First-principles data

- N2_ad → 2 N_ad on Mo(110) with a preadsorbed F layer of 10.7 atoms nm⁻², in-plane cell area 1.12 nm²: harmonic transition-state theory on rev-vdW-DF2 (remark: this method missed its lab check on clean surfaces' barriers; the layer rearranges into a higher form than its reference, and a lower one may exist; the layer has a lower arrangement that the search missed) log10(k1/s⁻¹), forward step, T = 200 °C 4.9, log10(k1/s⁻¹), forward step, T = 300 °C 6.4, log10(k1/s⁻¹), forward step, T = 400 °C 7.4, log10 of the reverse rate constant in s⁻¹ at 300 °C, per site at unit coverages -10.4
- reaction Ru(dmbd)(CO)3* → Ru(CO)3* + dmbd* on Ru(0001) precovered with 10.1 H per nm², 1.59 nm² cell, dmbd: 2,3-dimethylbutadiene: harmonic transition-state theory on RPBE//rev-vdW-DF2 (remark: the search may have missed a lower arrangement of the layer; a lower path may have been missed; only an estimate, as no saddle converged; may be too fast, as any rise to the separated fragments isn't counted) log10(k1/s⁻¹), forward step, T = 200 °C 10.8, log10(k1/s⁻¹), forward step, T = 300 °C 11.4, log10(k1/s⁻¹), forward step, T = 400 °C 11.9, log10(reaction probability per collision from the gas) at 300 °C, site blocking by the layer ignored -6.5